DFT results

crystal & symmetry & system & theory & d$_{max}$ from W to its first coordination shell [Å] & ε$_{zz}$ (z normal to the (001) plane) [%] \\
\hline
ZnWO4 & P2/c & +1% biaxial strain in the (001) plane & DFT-PBE & 2.161 & -0.779 \\